When PbTe3 (space group Im-3m) is calculated with r2SCAN+rVV10, the barycentre of the filled part of the Te 5p band referenced to the Fermi energy is -2.90 eV.